First-principles data

GLLB-SC run on zinc silicon nitride (Pna21), same cell size and shape as ZnGeN2 finished: theoretical direct band gap = 4.169 eV
HSE06@PBE run on SiSe2 (I-42d), on the lattice of SiS2 finished: theoretical direct band gap = 2.118 eV
HSE06@PBE run on gallium(II) sulfide, free-standing 2D crystal, uniaxial strain εxx = -0.8%, x ∥ shortest lattice vector finished: theoretical direct band gap = 3.766 eV
HSE06@PBE run on arsenic trisulfide (P-1) finished: theoretical direct band gap = 2.650 eV [experimental value: As2S3 (phase not stated): smallest direct gap = 2.9 eV (single crystal, optical absorption and reflectivity)]